OFR2 run on Si6C (R3m), Ge substituting for C (site 1 of 2), 1 in 8 finished: electronic density of states near the Fermi level (within about 0.4 eV) = 0.076 states/eV per atom
HSE06 hybrid DFT run on Mn2CrGeS6 (R3), neutral Cr-on-Mn antisite (site 1 of 2), 30-atom cell (remark: doubtful: the run may have ended in a false, metastable or unconverged electronic or spin state) finished: electronic density of states near the Fermi level (within about 0.4 eV) = 0.178 states/eV per atom, spin polarization near the Fermi level = 31.29 %, total spin magnetic moment of the cell = 27.38 Bohr magnetons
DFT (PBEsol) run on Ge2Rh4Zn (P4/mmm, tetragonal), neutral N in an interstitial position, 28-atom cell finished: electronic density of states near the Fermi level (within about 0.4 eV) = 0.311 states/eV per atom
DFT (PBEsol) run on PdSn4 (Ccce, orthorhombic) finished: electronic density of states near the Fermi level (within about 0.4 eV) = 0.385 states/eV per atom
HISS run on PPt5Ti (P4/mmm, tetragonal), neutral Ti-on-P antisite, 28-atom cell finished: electronic density of states near the Fermi level (within about 0.4 eV) = 0.367 states/eV per atom
r2SCAN meta-GGA run on BaCo2Ga9 (P6/mmm, hexagonal), neutral vacant Ga site (2-fold site), 24-atom cell finished: electronic density of states near the Fermi level (within about 0.4 eV) = 0.405 states/eV per atom
MS-B86bl run on Cl6NbRb2 (Fm-3m, cubic), I substituting for Cl, 1 in 24 finished: electronic density of states near the Fermi level (within about 0.4 eV) = 0.816 states/eV per atom
DFT (PBEsol) run on Ca3Au2Zn9 (C2/m), neutral Zn vacancy (9-fold site), 28-atom cell finished: electronic density of states near the Fermi level (within about 0.4 eV) = 0.421 states/eV per atom
r2SCAN meta-GGA run on AuCo2Cu3Sn6 (P312, trigonal) finished: electronic density of states near the Fermi level (within about 0.4 eV) = 0.460 states/eV per atom
DFT (PBEsol) run on BaIrO4PtS2 (C2, monoclinic) finished: electronic density of states near the Fermi level (within about 0.4 eV) = 0.670 states/eV per atom, spin polarization near the Fermi level = -3.01 %, maximum site-projected spin moment = 0.374 Bohr magnetons
SCAN+rVV10 run on Sc5SiTe5 (P-1, triclinic), P substituting for Te (site 3 of 3), 1 in 15 finished: electronic density of states near the Fermi level (within about 0.4 eV) = 0.248 states/eV per atom
r2SCAN+SOC run on TaZn2 (P63/mmc, hexagonal), Hg substituting for Zn (6-fold site), 1 in 24 finished: electronic density of states near the Fermi level (within about 0.4 eV) = 0.543 states/eV per atom
AM05+SOC run on D0c AlPt3 finished: electronic density of states near the Fermi level (within about 0.4 eV) = 0.530 states/eV per atom
TASK run on CaGe2PdRh (I-4m2, tetragonal), neutral vacant Ge site, 25-atom cell finished: electronic density of states near the Fermi level (within about 0.4 eV) = 0.466 states/eV per atom
r2SCAN+rVV10 run on Co2Fe4Ni5Pt5 (Amm2, orthorhombic), Pd substituting for Pt (next to 2 Co, 4 Fe, 2 Ni and 4 Pt), 1 in 10 finished: electronic density of states near the Fermi level (within about 0.4 eV) = 0.559 states/eV per atom, spin polarization near the Fermi level = -43.41 %, total spin magnetic moment of the cell = 43.79 Bohr magnetons, maximum site-projected spin moment = 3.340 Bohr magnetons
BEEF-vdW run on N2V3 (R-3c, rhombohedral), neutral native N interstitial, 40-atom cell finished: electronic density of states near the Fermi level (within about 0.4 eV) = 0.731 states/eV per atom